First-principles data

Formula, Space group, System, Functional, Remark, Result, observed
Pt2Pd12CdAg, "I4/mmm, no. 139", -, r2SCAN meta-GGA, -, ΔE_f -0.09 eV/atom, -
MnCo4Ni4, "I4/mmm, no. 139", "(100) facet, 14.8 Å film", r2SCAN meta-GGA, -, net magnetic moment μ 1.53 μB per atom, -
Ca3Mg3In2Ga, -, "(10-10) thin film, about 14 Å thick (on the ordered crystal's own axes), with Ba for the outermost Ca", GAM, -, WF 2.53 eV, -
Ti2NbC2N, I4mm, -, DFT (PBEsol), -, c33 592.7 GPa; c44 183.5 GPa; ν_VRH 0.218; longitudinal wave velocity of the polycrystalline aggregate 9.570 km s⁻¹; transverse elastic wave velocity in the polycrystal 5.747 km s⁻¹; Θ_D (elastic) 874.9 K, -
monoclinic zirconia, "P2_1/c, no. 14", "(001) facet, 10.4 Å film", SevenNet-l3i5 (machine-learned potential), -, surface energy γ 1.20 J m⁻², "ZrO2 (monoclinic, P21/c): mean surface energy 1.9 J/m² (surface enthalpy, derived from calorimetric data)"
CuIn5S4Se4, P-42m, "neutral Se-on-In antisite (next to 4 Se), 28-atom cell", HSE06 hybrid DFT, -, calculated occupied-unoccupied gap 0.000 eV, -
chalcopyrite GaAlAs2, -, "(110) facet, 6.0 Å film", WC, -, ionisation energy 5.25 eV, -
magnesium thioaluminate, "I-42m, no. 121", -, r2SCAN meta-GGA, -, c33 65.08 GPa; c44 26.37 GPa; ν_VRH 0.287, -
Sr5Pb3F, "Fmmm, no. 69", "F_{i}^{×} center, 36-atom cell, from the pure elements", r2SCAN meta-GGA, -, formation energy E_f -4.73 eV, -
Y2Ag2Ga3, C2/m, -, r2SCAN meta-GGA, -, DOS within ~0.4 eV of E_F 0.426 states/eV per atom; VRH shear modulus G 44.77 GPa; Young's modulus (Voigt–Reuss–Hill average) 114.2 GPa; ν_VRH 0.275; longitudinal wave velocity of the polycrystalline aggregate 4.504 km s⁻¹; transverse elastic wave velocity in the polycrystal 2.509 km s⁻¹, -
K3TiNb2O9, "P-3m1, no. 164", "Vac_{Nb}^{×} center, 30-atom cell, from the pure elements", DFT (PBEsol), -, formation energy E_f 16.71 eV, -
Hf2Ir6B, "Fm-3m, no. 225", -, DFT (PBEsol), -, cell volume per atom 14.3 Å³/atom, -
beta-USi2, P6/mmm, "(11-20) surface, 10.0 Å film", DFT-LDA, -, WF 4.01 eV, USi2 (phase not stated): work function 3 eV (thermionic emission)
Sc5Al3N8, "P4mm, no. 99", "Vac_{Al}^{×} center (site 2 of 2), 32-atom cell", DD-RSH-CAM, "doubtful: the moment doesn't fit the electron count, so bands are partly filled on this k-mesh", calculated occupied-unoccupied gap 0.000 eV; total spin magnetic moment of the cell 2.498 Bohr magnetons; largest atomic spin magnetic moment 0.576 Bohr magnetons, -
LaCu2GaGe, "P4/nmm, no. 129", "(100) facet, 4.2 Å film", HISS, doubtful: it includes the strain energy of another functional's geometry, surface energy γ 1.37 J m⁻², -
In5AlN4As2, "P3m1, no. 156", "Cd_{In} center (site 1 of 5), 1 in 15", DFT (PBEsol), -, substitution energy E_sub -0.12 eV, -
AgAlSiS4, I-4, "Sn substituting for Al, 1 in 5", DFT-LDA, -, total spin magnetic moment of the cell 0.922 Bohr magnetons; largest atomic spin magnetic moment 0.174 Bohr magnetons, -
NbFeNi2, "I4/mmm, no. 139", -, r2SCAN meta-GGA, -, a-axis length 3.652 Å; c-axis length 7.461 Å, -
zinc-blende ZnO, -, "Ru_{Zn} center, 1 in 16", AK13, -, largest atomic spin magnetic moment 3.081 Bohr magnetons, -
zirconium nitride chloride, -, atomically thin sheet, r²SCAN+rVV10, -, ionisation energy 6.76 eV, -
MgGaAs, "C2, no. 5", "(100) facet, 3.7 Å film", HSE12s, -, calculated E_g^dir 0.175 eV, -
La8Ge5Sn, "I-4, no. 82", "Si_{Ge} center (site 1 of 2), 1 in 10", SOGGA, doubtful: it includes the strain energy of another functional's geometry, substitution energy E_sub 0.40 eV, -
tantalum diarsenide, -, "(101) thin film, about 10 Å thick, with Ge for the outermost As", DFT (PBEsol), -, DOS within ~0.2 eV of E_F 0.407 states/eV per atom, -
BSF, "P2_1/m, no. 11", "Vac_{F}^{×} center, 24-atom cell", DD-r²SCANH, -, calculated occupied-unoccupied gap 3.696 eV; total spin magnetic moment of the cell 1 Bohr magnetons; largest atomic spin magnetic moment 0.414 Bohr magnetons, -
Ag3Sn, P63/mmc, "neutral Sn-on-Ag antisite, 24-atom cell", DFT (PBEsol), -, DOS within ~0.4 eV of E_F 0.273 states/eV per atom, -
FeCo4Ga3, "P4/mmm, no. 123", -, MS-B86bl, -, DOS within ~0.4 eV of E_F 0.382 states/eV per atom; largest atomic spin magnetic moment 2.930 Bohr magnetons, -
MgAg3Zn3, -, "(0001) thin film, about 9 Å thick (on the ordered crystal's own axes), with Hg for the outermost Ag", r2SCAN meta-GGA, -, calculated band gap 0.00 eV, -
Fe5CoGe6, "P2/m, no. 10", "Vac_{Fe}^{×} center (site 2 of 4), 24-atom cell", r2SCAN meta-GGA, -, DOS within ~0.4 eV of E_F 0.574 states/eV per atom; degree of spin polarisation around E_F -12.81 %; total spin magnetic moment of the cell 21.79 Bohr magnetons; largest atomic spin magnetic moment 2.569 Bohr magnetons, -
Pb2Sn2S3Se, R-3m, -, DFT (PBEsol), -, c44 51.38 GPa; ν_VRH 0.266; longitudinal wave velocity of the polycrystalline aggregate 3.892 km s⁻¹; transverse elastic wave velocity in the polycrystal 2.199 km s⁻¹; Θ_D (elastic) 247.9 K, -
Fe2PtAu, P4/mmm, "(110) surface, 5.7 Å film", DFT (PBEsol), -, surface energy γ 2.06 J m⁻², -
AuBS2, "P2_1, no. 4", -, DFT (PBEsol), -, m_h* (harmonic average over directions) 0.682 m0; VRH shear modulus G 36.21 GPa; Young's modulus (Voigt–Reuss–Hill average) 91.81 GPa; largest normal-mode wavenumber at the simulation cell's Brillouin-zone center 788.3 cm-1; ν_VRH 0.268; longitudinal wave velocity of the polycrystalline aggregate 4.197 km s⁻¹, -
Al3Ga2N3As2, "C2, no. 5", -, DFT-LDA, doubtful, m_h* (harmonic average over directions) 2.191 m0, -